First-principles data

ordered Zr0.5Hf0.5H in Pmm2 | TPSS | DOS near E_F (about ±0.4 eV) 0.500 states/eV per atom
MnO2 in P42nm, at 4 GPa | r2SCAN | lattice parameter a 4.364 angstrom | unit-cell parameter c 2.847 angstrom | ρ_calc 5.325 g/cm3 | nearest-neighbor distance averaged over all atoms 1.854 angstrom | d_min(Mn–first shell) 1.854 angstrom | maximum first-shell Mn–neighbour separation r_max 1.882 angstrom; vs observed: MnO2 (β, P42/mnm) at ambient pressure: density 5.03 g/cm³
Si2GeO6 in C2, -3% biaxial strain in the (001) plane | HSE06 | computed bandgap energy 6.6 eV
Au10 Bi1 In1 in C2 | PBE | computed bandgap energy 0.0 eV
rock-salt sodium fluoride | PW91 (remark: doubtful) | harmonic mean of the directional hole effective masses 2.529 m_e
Ag1 Cl6 In1 K2 in Fm-3m | HSE06@PBE | computed bandgap energy 2.2 eV
thallium tetrafluoroaluminate in P4/mmm, +3% uniaxial strain along [001] | r2SCAN | computed lowest direct band-gap energy E_dir 4.785 eV
Hg1 Pb1 Se2 in P-6m2, at 1 GPa | PBE+D3(BJ) | lattice parameter a 4.305 angstrom | unit-cell parameter c 16.26 angstrom | ρ_calc 7.199 g/cm3 | nearest-neighbor distance averaged over all atoms 2.713 angstrom | d_min(Pb–first shell) 2.849 angstrom | maximum first-shell Pb–neighbour separation r_max 2.849 angstrom
As4 Eu1 Ir2 Y1 in Immm | PBE+U | formation enthalpy -0.7 eV atom⁻¹
Ge2 Hf1 O8 Zr1 in I-4m2 | PBE | volume per atom 12 Å^3/atom
Li7BiO6 in R3 | PBEsol | arithmetic mean of the Voigt and Reuss shear moduli 51.35 GPa | polycrystalline Young's modulus (Hill) 127.8 GPa | single-crystal elastic constant C11 143.6 GPa | single-crystal elastic constant C12 49.75 GPa | single-crystal elastic constant C13 53.52 GPa
Al8 Cr4 Sm1 in I4/mmm | PBE | volume per atom 16 Å^3/atom
C1 Nb4 P3 in Pmmm, at 15 GPa | PET-MAD-S 1.6 (machine-learned potential) | volume per atom 14 Å^3/atom
ordered Sn0.5Ge0.5O2 in Cmmm, -2% biaxial strain in the (001) plane | HSE06@PBE | computed lowest direct band-gap energy E_dir 2.574 eV
Sn3Si5 in R3m, -2% biaxial strain in the (0001) plane | PBE | strain energy 9.448 meV atom⁻¹ | mean in-plane normal stress in the tension-positive convention -3.014 GPa
tantalum disulphide in R-3m, -1% biaxial strain in the (0001) plane | vdW-DF-C09 | DOS near E_F (about ±0.2 eV) 0.459 states/eV per atom | strain energy 2.339 meV atom⁻¹ | mean in-plane normal stress in the tension-positive convention -2.151 GPa